Simulation summary

With rigid-ion Morse (force field), we obtain for GeSi3O8 [Immm] (-3% uniaxial strain along [010]) a strain energy per atom of 9.423 meV per atom and an applied uniaxial stress (σ > 0 for tension) of -12.06 GPa.